First-principles data

With RPBE ΔSCF on r²SCAN+rVV10 geometries, we obtain for a surface Ru atom (bonded to 6 Al and 4 Ru, and to 2 C and Ni of the adsorbate; 0.2 Å above the adsorbate-free surface's top heavy atom; one of 2 alike) beside intact adsorbed NiCp2 on bare, unpassivated (110) RuAl (adsorbed at an areal density of 1.00/nm²) (remark: its lab check passed, but had no case like this; partly dissociated, with a bond stretched by over 18%) a Ru 3d5/2 binding energy shift relative to the substrate peak of 0.27 eV.